DFT results

With r2SCAN meta-GGA, we obtain for Sn replacing Al (site 2 of 2) in triclinic Al₃As₇Ga₄ (P1) (1 in 6) an a of 5.730 angstrom, a b of 6.980 angstrom, a c-axis lattice parameter of 9.063 angstrom, an average bond length at the dopant site (4 nearest neighbors) of 2.638 angstrom and a volume change per atom of 2.632 %.